Crystal, Space group, Case, Functional, Remark, Result
TaNb5Mo6, Immm, "(001) surface, 20.3 Å film", PBEsol, -, electronic DOS in a window of about ±0.2 eV centered on the Fermi energy 0.724 states/eV per atom
Co2Cu2Al, R-3m, "point defect Si_{Al}, 1 in 7", r2SCAN, "doubtful: a missing or small moment may come from starting with too little spin, or none", electronic DOS in a window of about ±0.4 eV centered on the Fermi energy 0.791 states/eV per atom
LaScSe2, -, "thin film exposing the (11-20) face, about 12 Å thick (on the ordered crystal's own axes)", HSE06, -, work function φ 2.53 eV
Na2ThF6, P-31m, "(11-20) slab, 5.6 Å film", HSE12+SOC, -, EA 1.20 eV
La2Ir2Ni, C2/m, -, optB88-vdW, -, electronic DOS in a window of about ±0.4 eV centered on the Fermi energy 0.669 states/eV per atom
MnTe2, P-3m1, "two-dimensional structure, 1 layer", PBEsol+DMFT, -, highest long-lived on-site d-electron moment in the paramagnetic (PM) phase 3.167 μ_B; largest instantaneous d-shell magnetic moment 3.390 μ_B
hexagonal perovskite Ba5Ta4O15, -, -, r2SCAN+rVV10, doubtful: it includes the strain energy of another functional's geometry, formation energy from the elements -3.42 eV atom⁻¹
Cs2IrOCl5, Cmcm, -, LDA, -, largest single-site spin moment (m_max) 0.913 μ_B
In2Ga3Al3Sb8, P1, "point defect O_{i}^{0}, 32-atom cell, from the pure elements", SCAN+rVV10, doubtful: it includes the strain energy of another functional's geometry, formation energy -2.50 eV
Rb2N3I, P4/mbm, "point defect Te_{I}, 1 in 8", HSE06, -, calculated largest eigenvalue gap in the neighborhood of the Fermi level 2.968 eV; calculated gap between the highest occupied and lowest unoccupied levels 1.342 eV; net spin magnetisation per cell 1 μ_B
TaSn3S6Se2, Pm, -, rVV10, without LO-TO splitting, highest phonon wavenumber at q = 0 (without LO–TO splitting) 332 1/cm
WRuNi2, I-4m2, -, HSE06, -, electronic DOS in a window of about ±0.2 eV centered on the Fermi energy 0.479 states/eV per atom; mean Fermi velocity ⟨vF⟩ 4.864 10⁵ m/s
UOSe, P4/nmm, "point defect V_{U}^{0}, 24-atom cell", PBEsol, -, net spin magnetisation per cell 9.959 μ_B; largest single-site spin moment (m_max) 1.255 μ_B
Zr2Co2Sn, P4/mbm, "(100) surface, 14.2 Å film", PBEsol, -, surface energy 1.96 J m-2
Y5IrZn4, P4/mmm, -, PBEsol, -, elastic stiffness constant C33 100.4 GPa; elastic stiffness constant C44 49.14 GPa; isotropic Poisson ratio (VRH) 0.288; longitudinal sound speed in the polycrystalline material 4.272 km s⁻¹; transverse sound velocity vt of the polycrystalline aggregate 2.332 km s⁻¹; θD^el 279.2 K
Fe3Pt2Pd, P4/mmm, -, HISS, -, total magnetic moment per atom 1.79 Bohr magnetons per atom
AgAuCdO4, P-1, -, MACE-MPA-0 (machine-learned potential), -, VRH shear modulus G 35.76 GPa; aggregate Young's modulus Y (VRH) 95.23 GPa; highest Γ-point phonon frequency of the simulation cell 561.2 1/cm; Ag2CdO4–Au2CdO4 mixing energy (I41/a endmembers as reference) -3.304 meV/atom; isotropic Poisson ratio (VRH) 0.332; longitudinal sound speed in the polycrystalline material 4.056 km s⁻¹
ilmenite-type ZnGeO3, R-3, "(10-11) slab, 12.4 Å film", r2SCAN, -, E_vac − E_VBM 7.35 eV
Sc6Zr2Ag, P-62m, "(10-10) slab, 21.8 Å film", BEEF-vdW, doubtful: it includes the strain energy of another functional's geometry, surface energy 1.55 J m-2
CsHO, Pnma, -, WC, -, calculated VBM–CBM gap 3.59 eV
InGaAl2P4, P2221, "point defect Se_{P} (next to 4 Al), 1 in 16", vdW-DF2, doubtful: it includes the strain energy of another functional's geometry, substitution energy 1.05 eV
GeSi2, I41/amd, "(1 1 0) slab, 12.4 Å film, hydrogen-capped", r2SCAN, -, EA 3.66 eV
Zr2AgAl2, P4/mbm, "point defect Ag_{Zr}^{0}, 40-atom cell, from the pure elements", PET-MAD-S 1.6 (machine-learned potential), -, formation energy 1.65 eV
VHf3NbC5, -, "thin film exposing the (010) face, about 9 Å thick (on the ordered crystal's own axes), with W for the outermost Nb", WC, -, electronic DOS in a window of about ±0.2 eV centered on the Fermi energy 0.284 states/eV per atom
ZrTa2Ir2Ga2, R-3m, "point defect Ir_{Ta}^{0}, 28-atom cell, from the pure elements", r2SCAN+SOC, -, formation energy 0.21 eV
Ti4IrAu, P4/mmm, "point defect Cu_{Ir}, 1 in 4", r2SCAN, -, lattice parameter a 3.026 Å; unit-cell parameter c 10.58 Å; mean dopant–neighbour distance over the 8 closest atoms 2.668 Å; volume change per atom -0.070 %
Pb6Se3STe2, C2, -, HSE06, -, Pb3S2Te–Pb3Se2Te mixing energy (Immm endmembers as reference) 1.284 meV/atom
TaSe2, P-6m2, "Re substituting for Ta (site 3 of 3), 1 in 12", HSE06+D3(BJ), -, substitution energy 0.91 eV
ZrRu3C, Pm-3m, "point defect Na_{Zr}, 1 in 8", HSE06, -, substitution energy 3.97 eV
ringwoodite (Mg2SiO4), -, "point defect Sb_{Mg}, 1 in 16", r2SCAN, -, net spin magnetisation per cell 1 μ_B; largest single-site spin moment (m_max) 0.190 μ_B
Ag2SnTe3, Cmc21, -, r2SCAN+D3(BJ), doubtful: the gap is so narrow that the bands may be inverted, hole eff. mass (directional harmonic avg.) 0.932 m_e
V5W2Cr, I4/mmm, -, MACE-MPA-0 (machine-learned potential), -, elastic stiffness constant C44 40.38 GPa; isotropic Poisson ratio (VRH) 0.388; longitudinal sound speed in the polycrystalline material 5.730 km s⁻¹; transverse sound velocity vt of the polycrystalline aggregate 2.449 km s⁻¹; θD^el 342.8 K